formula & space group & functional & result \\
\hline
NaSr3N & P6_3/mmc & r2SCAN & plasma energy in r2SCAN 2.99 eV; resistivity at 300 K of a square wire 8 nm wide in r2SCAN 38.1 μΩ cm; phonon-limited resistivity at 77 K by Ziman's formula in r2SCAN 3.45 μΩ cm; rise of the phonon-limited resistivity with temperature at 300 K in r2SCAN 0.36 % per K; Drude lifetime of the electrons at 300 K in r2SCAN 30.4 fs; ratio of the highest to the lowest resistivity by direction 2.01 \\
SrNi2P2 & I4/mmm & r2SCAN & plasma energy in r2SCAN 4.93 eV; resistivity at 300 K of a square wire 8 nm wide in r2SCAN 32.4 μΩ cm; phonon-limited resistivity at 77 K by Ziman's formula in r2SCAN 4.82 μΩ cm; rise of the phonon-limited resistivity with temperature at 300 K in r2SCAN 0.37 % per K; Drude lifetime of the electrons at 300 K 6.7 fs; ratio of the highest to the lowest resistivity by direction in r2SCAN 2.63 \\
LaZn2P2 & P-3m1 & r2SCAN & plasma energy in r2SCAN 3.98 eV; resistivity at 300 K of a square wire 8 nm wide in r2SCAN 46.5 μΩ cm; phonon-limited resistivity at 77 K by Ziman's formula in r2SCAN 8.30 μΩ cm; rise of the phonon-limited resistivity with temperature at 300 K 0.36 % per K; Drude lifetime of the electrons at 300 K in r2SCAN 6.2 fs; ratio of the highest to the lowest resistivity by direction in r2SCAN 7.45 \\
LiRh2As & Fm-3m & r2SCAN & plasma energy in r2SCAN 4.00 eV; resistivity at 300 K of a square wire 8 nm wide in r2SCAN 54.3 μΩ cm; phonon-limited resistivity at 77 K by Ziman's formula in r2SCAN 2.73 μΩ cm; rise of the phonon-limited resistivity with temperature at 300 K in r2SCAN 0.36 % per K; Drude lifetime of the electrons at 300 K in r2SCAN 18.2 fs; ratio of the highest to the lowest resistivity by direction in r2SCAN 1 \\
ZrNiBi & F-43m & r2SCAN & plasma energy in r2SCAN 4.25 eV; resistivity at 300 K of a square wire 8 nm wide in r2SCAN 61.5 μΩ cm; phonon-limited resistivity at 77 K by Ziman's formula in r2SCAN 10.26 μΩ cm; rise of the phonon-limited resistivity with temperature at 300 K in r2SCAN 0.35 % per K; Drude lifetime of the electrons at 300 K 5.2 fs; ratio of the highest to the lowest resistivity by direction in r2SCAN 1 \\
potarite (PdHg) & P4/mmm & r2SCAN & plasma energy in r2SCAN 6.70 eV; resistivity at 300 K of a square wire 8 nm wide in r2SCAN 16.3 μΩ cm; phonon-limited resistivity at 77 K by Ziman's formula in r2SCAN 0.91 μΩ cm; rise of the phonon-limited resistivity with temperature at 300 K in r2SCAN 0.34 % per K; Drude lifetime of the electrons at 300 K in r2SCAN 25.4 fs; ratio of the highest to the lowest resistivity by direction 1.85 \\
Sc2PBr2 & P-3m1 & r2SCAN & plasma energy in r2SCAN 3.18 eV; resistivity at 300 K of a square wire 8 nm wide in r2SCAN 32.6 μΩ cm; phonon-limited resistivity at 77 K by Ziman's formula in r2SCAN 3.17 μΩ cm; rise of the phonon-limited resistivity with temperature at 300 K in r2SCAN 0.39 % per K; Drude lifetime of the electrons at 300 K in r2SCAN 17.4 fs; ratio of the highest to the lowest resistivity by direction 86.88 \\
Zr2SnH & I4/mcm & r2SCAN & plasma energy in r2SCAN 3.41 eV; resistivity at 300 K of a square wire 8 nm wide in r2SCAN 26.0 μΩ cm; phonon-limited resistivity at 77 K by Ziman's formula in r2SCAN 7.40 μΩ cm; rise of the phonon-limited resistivity with temperature at 300 K in r2SCAN 0.36 % per K; Drude lifetime of the electrons at 300 K in r2SCAN 9.8 fs; ratio of the highest to the lowest resistivity by direction 4.22 \\